Simulation summary

RPBE gives Au at the Mo Σ3 (112) symmetric tilt GB with [11̄0] tilt axis (bcc) (one segregated atom for every 0.73 nm² of boundary) (remark: only its sign in r2SCAN was checked against measurements) a Rice-Wang ΔW_sep per solute, no solute migration to a better surface site after cleavage (< 0 embrittling) of -1.38 eV. GGA-PBEsol predicts that Cr at the Cu/TiN coincidence phase boundary with (111) planes facing each other and N-terminated TiN (0.66 nm² of interface per solute atom, surface cell ratio 4:3, relative rotation 30°, residual TiN strain -2.4% / -2.4%) (remark: the same calculation in r2SCAN missed its lab check; an idealized interface, with no sites tried inside the TiN; the two sides sheared, so it depends on the coverage) has a Rice-Wang change in cleavage work per impurity atom (negative when embrittling), impurity left on the TiN side of the cleaved interface of -1.32 eV.